Simulation summary

At the r2SCAN on r2SCAN+rVV10 geometries level, a Si atom (bonded to N and 3 C) of intact adsorbed trimethyl(pyrrolidino)silane on (2×2)-O_hcp/Ru(0001) at θ_O = 0.25 (0.99 nm⁻² coverage) (remark: the hole is probably overscreened in this small cell) shows a net Bader charge of the core-ionized silicon atom, core-hole charge included of 2.15 e and an adsorbate's uptake of Bader electrons in response to core ionisation (overstates the charge transfer) of 0.38.
According to rev-vdW-DF2, Ni(CH2CHCH) adsorbed on Al/Ni-terminated NiAl(110) has a minimum Ni-Ni bond length between adsorbate and surface of 2.33 Å, a d(Ni_ads–Al_surf), shortest of 2.37 Å, a d(C_ads–Al_surf), shortest of 1.98 Å, a d(C_ads–Ni_surf), shortest of 2.04 Å, a longest C-H bond length in the adsorbate of 1.14 Å and a longest Ni-C bond length in the adsorbate of 2.12 Å.
According to rev-vdW-DF2, interstitial oxygen just below the aluminum-terminated (110) surface of Al₃Ta (7 O adatoms per cell (10.0 nm⁻²), the most weakly bound one moved to its preferred site between 2.15 and 5 Å deep while the rest remain adsorbed) has a vertical position of O above the clean surface's outermost atoms of -3.42 Å, a d_min(O–Al) of 1.86 Å, a d_min(O–Ta) of 2.15 Å, a distance from O to its nearest O neighbor in the adlayer of 4.57 Å and an O Bader charge of -1.75 e.
According to r2SCAN-D4/SMD//B3LYP-D4 with no outer waters, the aqueous conversion of [Ga(C3H2O4)(OH)(H2O)3] (octahedral, singlet, ligand bound by 2 carboxyl O) to [Ga(C3H2O4)(OH)(H2O)2] (trigonal bipyramidal, singlet, ligand bound by 2 carboxyl O) (balanced by liquid water; ligand, in any protonation state: malonate) (remark: not checked against measurements) has a standard free energy change ΔG° at 25 °C of 7.4 kJ mol⁻¹.
According to r2SCAN+rVV10//rev-vdW-DF2, the elementary step CH₂CHCCH₂* + * → CH₂CCHCH* + H* on Ir(111) (remark: not checked against measurements) has a reaction energy E_rxn, non-interacting separate adsorbates of -0.08 eV.
According to DD-r2SCAN, P on N's site next to a vacancy of N in wurtzite GaN (P63mc) (in its lowest form at each charge) (remark: its two charges lie on unlike sites or axes; not checked against measurements) has a (0/1+) CTL above the VBM of 2.94 eV, a pressure coefficient of ε(+1/0) − E_V of -8 meV/GPa and a d(E_C − E_T)/dp, +1/0 level of 46 meV/GPa.
According to r2SCAN meta-GGA, fluorine substituting for oxygen in amorphous indium gallium oxide with In:Ga = 1:1 (O site originally coordinated by two Ga at 1.88 and 1.90 Å and one In at 2.18 Å) (remark: a learned potential made the glass; not checked against measurements; one site in one model; may include the glass's own relaxation) has a (1-/1+) CTL below the CBM of -0.76 eV.
According to ωB97M-V/SMD//B3LYP-D4 with no outer waters, aqueous [BiCl(H2O)7]²⁺ (dodecahedral, singlet) has a partial charge on Bi from IAO population analysis of 1.72 e, an IAO-derived charge of ligand Cl of -0.59 e, a mean net charge per inner-sphere water molecule in the intrinsic atomic orbital basis of 0.13 e and a max q_IAO(H) of 0.434 e.
At the r2SCAN meta-GGA level, the substitutional-interstitial Zn-O pair (Zn on the Cu site) in Cu (copper) (Fm3̄m, no. 225) (108-site supercell, pair separation 3.16 Å, 3 common host neighbors, O coordinated by 6 Cu) shows a change in relaxation volume upon pair formation of -0.3 Å³, a largest displacement among the host lattice atoms of 0.19 Å, a Bader charge on Zn of 0.27 e, a minimum Zn-Cu distance of 2.52 Å, a displacement of Zn from the ideal lattice site of 0.04 Å and a Bader charge on O of -1.15 e.
At the ωB97M-V/SMD//B3LYP-D4 level, the aqueous cleavage of the Si-O bond of Si(OH)3-OAl(OH)3⁻ (a cluster model of a silicate of Al) by acid hydrolysis with H3O⁺ (associative attack at 1 molar etchant, with 3 more water molecules included explicitly) (remark: this method missed its lab check; in ωB97M-V/SMD it lies below a neighboring minimum, so is no barrier from that side; includes the metal's uptake of water; the metal may hold too few waters; forms with a further bridge, which can be much lower, were left out) shows a Gibbs free energy difference ΔG at 25 °C of transition state 1 (Si-O formation accompanied by H transfer) with respect to the sum of the isolated reactants of 42.1 kJ mol⁻¹ and a ΔG‡ for Si-O cleavage with H transfer via TS3 measured from the separated reactants at 25 °C of 48.7 kJ mol⁻¹.
At the LAK on r2SCAN geometries level, an O vacancy (charge +1; the missing O was bonded to 2 In and 2 Zn; nearest metals In at 2.0 Å, Zn at 2.1 Å, In at 2.2 Å, Zn at 2.6 Å and Ga at 3.6 Å) in In-Ga-Zn oxide (amorphous, 5:1:6 metal atomic ratio) (remark: not checked against measurements; a learned potential made the glass; this form is never the stable one in HSE06) shows an overall ESR hyperfine broadening from In, Ga and H nuclei (standard deviation σ) of 433.5 mT, a second-moment width √M_2 of the full In, Ga and H ESR hyperfine envelope omitting the nucleus with the largest share of M_2 of 20.9 mT and a fractional spin participation ratio in a supercell of approximately 160 atoms of 0.035.
At the binary-encounter-Bethe (BEB) theory on Hartree-Fock orbitals with an ωB97M-V threshold level, gaseous Si(CH2tBu)(OMe)3 (name: trimethoxy(neopentyl)silane) (remark: not checked against measurements) shows a Maxwellian-averaged ionization rate coefficient at an electron temperature of 2 eV of 3.2e-16 m³/s, a Maxwellian-averaged ionization rate coefficient at an electron temperature of 3 eV of 3.3e-15 m³/s, a Maxwellian-averaged ionization rate coefficient at an electron temperature of 5 eV of 2.7e-14 m³/s and a Maxwellian-averaged ionization rate coefficient at an electron temperature of 10 eV of 1.6e-13 m³/s.